Formula; System; Functional; Remark; Result
intermediate of the gas-phase abstraction NiCl2 + SiH3 → NiCl + SiH3Cl; doublet, with both the old and the new bonds; ωB97X-D3(BJ); -; "Ni-Cl distance (bond that the reaction breaks) 2.22 Å; Ni-Cl Mayer bond order (bond that the reaction breaks) 0.49; Si-Cl distance (bond that the reaction forms) 2.14 Å; Si-Cl Mayer bond order (bond that the reaction forms) 0.87"
first-order saddle point on the gas-phase protolysis pathway from NiCl2 + HCOOH to Ni(HCOO)Cl + HCl; triplet channel; ωB97X-D3(BJ); -; "Ni-Cl distance (breaking bond) 2.35 Å; Ni-Cl Mayer bond order (breaking bond) 0.52; H-O distance (breaking bond) 1.39 Å; H-O Mayer bond order (breaking bond) 0.24; Ni-O distance (forming bond) 1.99 Å; Ni-O Mayer bond order (forming bond) 0.69"
reactant complex of the gas-phase ligand exchange Ni(tmeda)Cl2 + SiH2Cl2 → NiH(tmeda)Cl + SiHCl3; "triplet; tmeda: tetramethylethylenediamine"; ωB97X-D3(BJ); -; "Ni-Cl distance (bond that the reaction breaks) 2.25 Å; Ni-Cl Mayer bond order (bond that the reaction breaks) 0.72; Si-H distance (bond that the reaction breaks) 1.47 Å; Si-H Mayer bond order (bond that the reaction breaks) 0.94; Ni-H distance (bond that the reaction forms) 4.08 Å; Ni-H Mayer bond order (bond that the reaction forms) 0.00"
gaseous NiCl(NH2)⁺; doublet, cation of: amidochloronickel; ωB97X-D3(BJ); a ground state's spin is unsure; "Ni-Cl distance 2.028 Å; Ni-N distance 1.930 Å; Cl-Ni-N angle 172 degrees"
gas-phase reaction between NiCl2 and atomic H yielding NiCl and HCl by abstraction; -; ωB97X-D3(BJ); -; "Ni-Cl distance (reacting bond in the first reactant) 2.07 Å; Ni-Cl Mayer bond order (reacting bond in the first reactant) 1.15; Hirshfeld charge on the Ni in the first reactant 0.41 e"
transition state of the gas-phase abstraction Ni(tmeda)Cl2 + SiH3 → Ni(tmeda)Cl + SiH3Cl; "doublet path; tmeda: tetramethylethylenediamine"; ωB97X-V; -; "Ni-Cl distance (breaking bond) 2.28 Å; Ni-Cl Mayer bond order (breaking bond) 0.46; Si-Cl distance (forming bond) 2.23 Å; Si-Cl Mayer bond order (forming bond) 0.75"
gaseous NiCl2(OMe2); name: dichloro(dimethyl ether)nickel; ωB97X-D3(BJ); -; "Ni-Cl distance (center to ligand) 2.134 Å; Ni-O distance 2.031 Å; Cl-Ni-Cl angle 152 degrees; Cl-Ni-O angle 103 degrees"